First-principles data

r²SCAN run on fluorite-type PtSn₂, -1.2% (110) biaxial strain (remark: without LO-TO splitting) finished: highest zone-center phonon = 149 cm-1
r²SCAN run on BaAl₂S₄ (space group #66) finished: lowest optical phonon at the zone centre (negative if imaginary) = 39.35 cm⁻¹, mean lattice thermal conductivity at 300 K = 4.997 W/(m K), mean lattice thermal conductivity at 300 K with a single isotope of each element = 5.042 W/(m K)
GGA-PBEsol run on VNb₂Mo₅ (space group #139) finished: lowest optical phonon at the zone centre (negative if imaginary) = 162.8 cm⁻¹, resistivity from phonons at 300 K (in the basal plane) = 4.760 μΩ cm, resistivity from phonons at 300 K (along c) = 4.728 μΩ cm, electron-phonon coupling constant λ = 0.263, electrons' mean free path at 300 K = 16.21 nm
r²SCAN run on Nb₃C₂ (space group #164) finished: volume = 13.1 Å³/atom
PET-OMat-S (machine-learned potential) run on HfRhPtGa (space group #119) finished: volume = 16.0 Å³/atom
r²SCAN run on Y6AlGaN2 (space group Fm-3m), +2.25% shear strain between [110] and [001] finished: mean distance to the nearest neighbour = 2.568 Å, shortest distance from Ga to its first shell of neighbours = 3.334 Å, longest distance from Ga to its first shell of neighbours = 3.388 Å
HSE12s+SOC run on LaZrCo₂Si₂ (space group #164) finished: density of states within about 0.2 eV of the Fermi level = 0.416 states/eV per atom
SevenNet-l3i5 (machine-learned potential) run on IrAlO4 (space group I41md) finished: shear modulus (Hill average) = 105.0 GPa, Young's modulus (Hill average) = 275.2 GPa, elastic constant C11 = 455.9 GPa, elastic constant C12 = 75.61 GPa, elastic constant C13 = 169.2 GPa, elastic constant C33 = 439.4 GPa